Within PBE0-D3(BJ)//ωB97X-D3(BJ), the gas-phase dissociation PbMe → Pb + CH3 (remark: not checked against measurements; an atom's spin-orbit lowering may be too small) is found to have a bond dissociation energy D_0 of 1.59 eV.
Within PBE0-D3(BJ)//ωB97X-D3(BJ), the gas-phase dissociation PMe2(OtBu) → PMe(OtBu) + CH3 (remark: not checked against measurements) is found to have a bond dissociation energy D_0 of 2.94 eV.
the splitting of a free ZnFCl molecule into neutral ZnF and Cl fragments was studied in PBE0-D3(BJ)//ωB97X-D3(BJ) (remark: not checked against measurements), where its bond dissociation energy D_0 equals 4.31 eV.
the splitting of a free POI molecule into neutral PI and O fragments was studied in r2SCAN-D4//ωB97X-D3(BJ) (remark: not checked against measurements), where its bond dissociation energy D_0 equals 6.22 eV.
Within r2SCAN-D4//ωB97X-D3(BJ), the gas-phase dissociation Mo(EtCp)H2 → Mo(EtCp)H + H (remark: not checked against measurements; a ground state's spin is unsure) is found to have a bond dissociation energy D_0 of 2.85 eV.
the gas-phase dissociation WMe → W + CH3 was studied in ωB97M-V//ωB97X-D3(BJ) (remark: not checked against measurements; a ground state's spin is unsure), where its bond dissociation energy D_0 equals 2.71 eV.
Within ωB97M-V//ωB97X-D3(BJ), the gas-phase dissociation Si(SiMe3)Cl3 → Si(SiMe3)Cl2 + Cl (remark: not checked against measurements) is found to have a bond dissociation energy D_0 of 4.68 eV.
Within B2GP-PLYP-D3(BJ)//ωB97X-D3(BJ), the gas-phase dissociation SnMe3Et → SnMe3 + C2H5 (remark: not checked against measurements) is found to have a bond dissociation energy D_0 of 2.76 eV.
Within CCSD(T)//ωB97X-D3(BJ), the gas-phase dissociation As(OEt)2 → As(OEt) + OEt (remark: not checked against measurements; a structure keeps a stray imaginary mode) is found to have a bond dissociation energy D_0 of 3.06 eV.
Within PBE0-D3(BJ)//ωB97X-D3(BJ), the splitting of a free TiCl3(NCO) molecule into neutral TiCl2(NCO) and Cl fragments (remark: not checked against measurements) is found to have a bond dissociation energy D_0 of 3.86 eV.
Within r2SCAN-D4//ωB97X-D3(BJ), the splitting of a free PO(OH)2 molecule into neutral P(OH)2 and O fragments (remark: not checked against measurements) is found to have a bond dissociation energy D_0 of 5.59 eV.
the gas-phase dissociation VMe4 → VMe3 + CH3 was studied in r2SCAN-D4//ωB97X-D3(BJ) (remark: not checked against measurements), where its bond dissociation energy D_0 equals 2.34 eV.
Within r2SCAN-D4//ωB97X-D3(BJ), the gas-phase dissociation AsPhCl2 → AsPhCl + Cl (remark: not checked against measurements) is found to have a bond dissociation energy D_0 of 3.15 eV.
the gas-phase dissociation SiCpCl3 → SiCpCl2 + Cl was studied in r2SCAN-D4//ωB97X-D3(BJ) (remark: not checked against measurements), where its bond dissociation energy D_0 equals 4.63 eV.
the gas-phase dissociation SiOF2 → SiOF + F was studied in PBE0-D3(BJ)//ωB97X-D3(BJ) (remark: not checked against measurements), where its bond dissociation energy D_0 equals 5.96 eV.
C4H2 → C2H + C2H (gas phase) (parent molecule: butadiyne) was studied in PBE0-D3(BJ)//ωB97X-D3(BJ) (remark: not checked against measurements), where its bond dissociation energy D_0 equals 7.20 eV.
the gas-phase dissociation BCl3(thf) → BCl3 + THF (thf: tetrahydrofuran) was studied in PBE0-D3(BJ)//ωB97X-D3(BJ) (remark: not checked against measurements), where its bond dissociation energy D_0 equals 0.70 eV.
Within ωB97M-V//ωB97X-D3(BJ), the gas-phase dissociation GaMe2(OtBu) → GaMe(OtBu) + CH3 (remark: not checked against measurements) is found to have a bond dissociation energy D_0 of 3.17 eV.
the gas-phase dissociation TeEt2 → TeEt + C2H5 was studied in ωB97M-V//ωB97X-D3(BJ) (remark: not checked against measurements), where its bond dissociation energy D_0 equals 2.11 eV.
the gas-phase dissociation Ta(NtBu)(NMe2) → Ta(NtBu) + NMe2 was studied in r2SCAN-D4//ωB97X-D3(BJ) (remark: not checked against measurements), where its bond dissociation energy D_0 equals 3.75 eV.
Within r2SCAN-D4//ωB97X-D3(BJ), the reaction Al(CF3)Cl2(g) → AlCl2(g) + CF3(g) (remark: not checked against measurements) is found to have a bond dissociation energy D_0 of 2.97 eV.
Within PBE0-D3(BJ)//ωB97X-D3(BJ), the gas-phase dissociation nHexNH2 → CH3CH2CH2CH2CH2CH2 + NH2 (parent molecule: hexylamine) (remark: not checked against measurements) is found to have a bond dissociation energy D_0 of 3.51 eV.
the gas-phase dissociation GaMe(OMe) → GaMe + OCH3 was studied in r2SCAN-D4//ωB97X-D3(BJ) (remark: not checked against measurements), where its bond dissociation energy D_0 equals 2.36 eV.
Within PBE0-D3(BJ)//ωB97X-D3(BJ), the reaction C3F8(g) → C2F5(g) + CF3(g) (parent molecule: octafluoropropane) (remark: not checked against measurements) is found to have a bond dissociation energy D_0 of 3.68 eV.
the gas-phase dissociation Zr(NH2)2(NMe2) → Zr(NH2)2 + NMe2 was studied in ωB97M-V//ωB97X-D3(BJ) (remark: not checked against measurements; a ground state's spin is unsure; spin-contaminated), where its bond dissociation energy D_0 equals 3.95 eV.
Within ωB97M-V//ωB97X-D3(BJ), the splitting of a free TiH2Cl2 molecule into neutral TiHCl2 and H fragments (remark: not checked against measurements) is found to have a bond dissociation energy D_0 of 2.13 eV.
Within r2SCAN-D4//ωB97X-D3(BJ), the gas-phase dissociation HfMeCl2 → HfMeCl + Cl (remark: not checked against measurements) is found to have a bond dissociation energy D_0 of 5.49 eV.
Within PBE0-D3(BJ)//ωB97X-D3(BJ), the gas-phase dissociation CF2ClCF2Cl → CF2ClCF2 + Cl (parent molecule: 1,2-dichlorotetrafluoroethane) (remark: not checked against measurements) is found to have a bond dissociation energy D_0 of 3.46 eV.
the gas-phase dissociation Zn(vinyl)2 → Zn(vinyl) + C2H3 was studied in r2SCAN-D4//ωB97X-D3(BJ) (remark: not checked against measurements), where its bond dissociation energy D_0 equals 3.27 eV.
the loss of one Pd atom from Pd(PF3) to give PF3 in the gas phase was studied in r2SCAN-D4//ωB97X-D3(BJ) (remark: not checked against measurements), where its bond dissociation energy D_0 equals 2.44 eV.
Within ωB97M-V//ωB97X-D3(BJ), the gas-phase dissociation Ti(vinyl)(OMe)3 → Ti(OMe)3 + C2H3 (remark: not checked against measurements) is found to have a bond dissociation energy D_0 of 2.66 eV.
Within r2SCAN-D4//ωB97X-D3(BJ), the splitting of a free TaCl3I molecule into neutral TaCl3 and I fragments (remark: not checked against measurements; includes a large, rough spin-orbit shift; a ground state's spin is unsure) is found to have a bond dissociation energy D_0 of 3.00 eV.